DFT results

crystal & case & theory & remark & result \\
\hline
amorphous Ga-Zn oxide (Ga:Zn = 5:1) & O atom (bonded to 2 Ga and 1 Zn; 3.42 Å from the defect) at an O vacancy (charge 0; the missing O was bonded to 1 Ga and 2 Zn; nearest metals Ga at 1.5 Å, Zn at 1.6 Å, Zn at 2.5 Å, Ga at 3.2 Å and Ga at 3.5 Å) & r2SCAN & such values missed their lab check; a learned potential made the glass & ¹⁷O QCC (C_Q) 5.52 MHz; asymmetry η_Q of the quadrupole coupling tensor 0.83 \\
Q³ α-cristobalite SiO2(101) surface (4.9 SiOH nm⁻²) & band of the O-H stretch of OH bonded to Mg and Si (one mode per cell) at the reacting site after the step O-SiMe3* + MgCp2 → O-Mg(C5H5)* + Si(C5H5)Me3 (earlier: SiMe3(NMe2) binds at O-H and loses NMe2 as HNMe2), A_cell = 1.6 nm² & r2SCAN+rVV10 & not checked against measurements; the product may have lower forms & IR band intensity per simulation cell (electric field along the surface normal) 33 km/mol \\
the aqueous conversion of [Ca(C2HO4)(H2O)6]⁺ (dodecahedral, singlet, ligand bound by 2 carboxyl O, protonated at carboxyl O) to [Ca(C2HO4)(H2O)5]⁺ (pentagonal bipyramidal, singlet, ligand bound by 2 carboxyl O, protonated at carboxyl O) & balanced by liquid water; ligand, in any protonation state: oxalate & PBE0-D3(BJ)/SMD//B3LYP-D4 with no outer waters & not checked against measurements & standard ΔG at 25 °C -4.4 kJ mol⁻¹ \\
interstitial H atom close to the interface of amorphous Al2O3 with single-layer MoS2 & at a depth of 0.3 Å inside the single-layer MoS2 measured from interface 2, with 1 O bond(s) in the +1 charge state and 1 S bond(s) in the -1 charge state & HSE06+D3(BJ) & one site in one model; one charge is only metastable; includes a wider rearrangement of the stack; its depth differs with its charge; this method missed its lab check & (+1/0) charge transition level above the VBM of monolayer MoS2 5.12 eV; (+1/0) charge transition level relative to the monolayer MoS2 CBM, measured downward -3.00 eV; thermodynamic charge-state transition energy (+1/0) measured from the valence band top of amorphous Al2O3 6.25 eV; E_CBM(a-Al2O3) − ε(+1/0) -0.81 eV; (+1/-1) charge transition level above the VBM of monolayer MoS2 3.52 eV; (+1/-1) charge transition level relative to the monolayer MoS2 CBM, measured downward -1.40 eV \\